With r²SCAN+SOC, we obtain for Y₃GaO in Pm-3m, #221 a density of states N(E) averaged over approximately E_F ± 0.4 eV of 0.581 states/eV per atom.

Calculations on hafnium incorporated on the tungsten sublattice (Hf(W)) (site 1 of 2) in Ta₂W₂Mo₃P₇ in P3m1, #156 (1 in 8) with AM05 yield a density of states N(E) averaged over approximately E_F ± 0.4 eV of 0.351 states/eV per atom.

With OFR2, we obtain for Sn substituting for Al in LuIrAl in P-62m (11.1% Sn) a density of states N(E) averaged over approximately E_F ± 0.4 eV of 0.518 states/eV per atom.

Calculations on Ta substituting for Ca (site 2 of 3) in Ca2MgAg3 in P-3m1 (1 in 12) with HISS yield a density of states N(E) averaged over approximately E_F ± 0.4 eV of 0.437 states/eV per atom.

Calculations on a neutral phosphorus antisite on the germanium site (P(Ge)) in Zr₂Cu₂GeSiP₂ in P-4m2, #115 (32-atom cell) with hybrid DFT (HSE06) yield a density of states N(E) averaged over approximately E_F ± 0.4 eV of 0.167 states/eV per atom.

With r²SCAN+rVV10, we obtain for a neutral nickel vacancy (V(Ni)) in WPt₂Ni₂ in C2/m, #12 (30-atom cell) a density of states N(E) averaged over approximately E_F ± 0.4 eV of 0.788 states/eV per atom.

With rVV10, we obtain for Ta₂WVS₈ in P3m1, #156 a density of states N(E) averaged over approximately E_F ± 0.4 eV of 0.447 states/eV per atom, a spin polarization around the Fermi energy of -11.12 % and a largest on-site spin moment of 0.860 Bohr magnetons.

Calculations on nickel incorporated on the germanium sublattice (Ni(Ge)) in MnCoGe in P6₃/mmc, #194 (1 in 12) with DFT (PBEsol) yield a density of states N(E) averaged over approximately E_F ± 0.4 eV of 0.863 states/eV per atom, a spin polarization around the Fermi energy of 1.66 %, a M_tot per cell of 34.46 Bohr magnetons and a largest on-site spin moment of 2.590 Bohr magnetons.